Calculated properties

## TiGeO4 (#26), selenium substituting for oxygen (Se_O) (next to 2 Ge and 1 Ti), 1 in 16
DFT (PBEsol) results
mean distance from the doped site to its 3 nearest neighbours: 2.560 Å
change in volume per atom: 11.29 %

## SnGe4S2Te3 (#8), selenium substituting for sulfur (Se_S) (3-fold site), 1 in 6
hybrid DFT (HSE06) results
mean distance from the doped site to its 3 nearest neighbours: 2.634 Å

## KH8N3 (#20), phosphorus substituting for nitrogen (P_N) (3-fold site), 8.33% P
hybrid DFT (HSE06) results
mean distance from the doped site to its 3 nearest neighbours: 1.790 Å
change in volume per atom: 9.955 %

## Ga8TeSe7 (#1), chlorine substituting for selenium (Cl_Se) (site 3 of 7), 1 in 14
r2SCAN+D3(BJ) results
remark: doubtful: the cells may differ in a second way, such as a distortion that only some of them made, so their differences needn't come from the stated change
mean distance from the doped site to its 3 nearest neighbours: 2.739 Å

## beta-SeO2 (Pmc21), Fe substituting for Se (site 2 of 2), 1 in 8
r2SCAN+rVV10 results
mean distance from the doped site to its 3 nearest neighbours: 1.814 Å
change in volume per atom: -0.809 %

## alpha-As2Te3 (C2/m), Fe substituting for Te (site 3 of 3), 1 in 18
r2SCAN+rVV10 results
mean distance from the doped site to its 3 nearest neighbours: 2.526 Å
change in volume per atom: -3.087 %

## Bi2Si3O9 (#176), tantalum substituting for bismuth (Ta_Bi), 1 in 4
DFT (r2SCAN) results
mean distance from the doped site to its 3 nearest neighbours: 1.892 Å
change in volume per atom: 7.915 %

## MgP2H10O10 (#2), tellurium substituting for phosphorus (Te_P), 1 in 4
r2SCAN+D3(BJ) results
mean distance from the doped site to its 3 nearest neighbours: 1.884 Å
change in volume per atom: 5.698 %